triclinic Cs$_2$PbO$_2$ (011) [P-1] | r2SCAN+rVV10 | γ$_{surf}$: 0.2 J m-2
monoclinic Gd$_3$(BO$_3$)$_2$F$_3$ (20-1) [C2/c] | DFT (r2SCAN) | γ$_{surf}$: 0.9 J m-2
Ba4Pd3 [I-43d], (100) surface | DFT (r2SCAN) | γ$_{surf}$: 0.5 J m-2
tetragonal KSr$_2$BiF$_8$ (112) [I4/mmm] | DFT (r2SCAN) | γ$_{surf}$: 0.4 J m-2
cubic Nb$_4$Ga$_2$C (111) [Fd-3m] | DFT (r2SCAN) | γ$_{surf}$: 2.2 J m-2
Al4SnO7 [Pmn21], (100) surface | DFT (r2SCAN) | γ$_{surf}$: 1.1 J m-2
orthorhombic ZrSnO$_4$ (110) [Cmmm] | r2SCAN+rVV10 | γ$_{surf}$: 1.6 J m-2
Sr16ScRh7Ta8O48 [I4/m], (001) surface | DFT (r2SCAN) | γ$_{surf}$: 1.4 J m-2